First-principles data

A Ga atom (bonded to 4 O; 3.08 Å from the defect) at an O vacancy (charge +2; the missing O was bonded to 2 In and 1 Zn; nearest metals Zn at 2.0 Å, In at 2.0 Å, In at 2.6 Å, Ga at 3.1 Å and Ga at 3.2 Å) in a-InGaZnO₄ obtained at a quenching rate of 270 K ps⁻¹ was studied in r²SCAN (remark: not checked against measurements; a learned potential made the glass; without the cell's charged background, about 0.2 eV higher per unit of positive charge; with the core hole its sign may differ), where its initial-state ΔBE(Ga 1s) vs. the Ga mean in the defect-free film equals 0.13 eV and its change in the atom's initial-state Ga 1s binding energy on introducing the defect equals 0.14 eV.